Computed values

A surface Ir atom (bonded to 9 Ir, and to C of the adsorbate; 0.2 Å above the adsorbate-free surface's top heavy atom; one of 2 alike) beside intact adsorbed benzotriazole on clean Ir(111) (adsorption density 0.98 nm⁻²) was studied in RPBE ΔSCF on r2SCAN+rVV10 geometries (remark: its lab check passed, but had no case like this), where its Ir 4f7/2 XPS peak position on a Fermi-referenced binding-energy scale calibrated with one measured line equals 60.41 eV and its EB(Ir 4f7/2) − EB(substrate Ir 4f7/2) equals -0.39 eV.